First-principles data

Calculations on YSbI₆ (R3) with r2SCAN+D3(BJ) yield a lattice parameter a of 7.510 angstrom, a unit-cell edge length c of 20.82 angstrom, a D_calc of 4.764 g/cc, a ⟨d_NN⟩ of 3.026 angstrom and a mean interlayer spacing ⟨d⟩ of 6.938 angstrom.
Calculations on substitutional Nb on the vanadium site (Nb_V) in NiCoV₂Si₂ (P-4m2) (1/8 substitution) with GGA-PBE yield a lattice parameter a of 3.871 angstrom, a unit-cell edge length c of 5.481 angstrom, an average distance from the dopant site to its 10 nearest neighbors of 2.629 angstrom and a relative variation of the volume per atom of 1.659 %.
Calculations on HfCaNP (R3m) with GGA-PBE yield a lattice parameter a of 3.511 angstrom, a unit-cell edge length c of 18.80 angstrom, a D_calc of 6.540 g/cc, a ⟨d_NN⟩ of 2.452 angstrom and a smallest interatomic separation of 2.297 angstrom.
With GGA-PBE, we obtain for substitutional P on the Te site (PTe) (site 4 of 5) in ordered Pb₂ZnSe₀.₅Te₂.₅ (Pm) (dopant: P, 10%) a lattice parameter a of 7.669 angstrom, a lattice constant b of 4.414 angstrom, a unit-cell edge length c of 12.15 angstrom, an average distance from the dopant site to its 4 nearest neighbors of 2.823 angstrom and a relative variation of the volume per atom of -3.395 %.